## Ru(0001) (clean surface), surface Ru atom (bonded to 9 Ru, and to O of the adsorbate; level with the adsorbate-free surface's top heavy atom) beside intact adsorbed tBuCOOH, at a coverage of 0.99/nm²
PBEsol ΔSCF on r2SCAN+rVV10 geometries results
remark: its lab check passed, but had no case like this
Ru 3d5/2 core-level binding energy (CLBE, Fermi-level reference, aligned to one measured peak): 279.90 eV
Ru 3d5/2 core-level shift with respect to the substrate line: -0.09 eV

## clean RuAl(110) surface, surface Ru atom (bonded to 6 Al and 4 Ru, and to O of the adsorbate; 0.1 Å above the adsorbate-free surface's top heavy atom) beside intact adsorbed CO2, at a coverage of 1.00/nm²
PBEsol ΔSCF on r2SCAN+rVV10 geometries results
remark: its lab check passed, but had no case like this; its calibration, in a metal, may not carry over
Ru 3d5/2 core-level binding energy (CLBE, Fermi-level reference, aligned to one measured peak): 278.88 eV

## bare Pnma-NiSi(010) (shortest cell edge along b), Ru atom (in O3Ru; bonded to 3 O, and to 3 Si and 2 Ni of the surface) of reacted RuO4 (split into O3Ru (on Ni and Si) and O (on Si)), at a coverage of 0.89/nm²
r2SCAN ΔSCF on r2SCAN+rVV10 geometries results
remark: its lab check passed, but had no case like this; the thin slab distorts; the surface is metastable, as it has a lower form; its calibration, in a metal, may not carry over; other products may be lower; less sure for a transition metal in a compound
Ru 3d5/2 core-level binding energy (CLBE, Fermi-level reference, aligned to one measured peak): 280.18 eV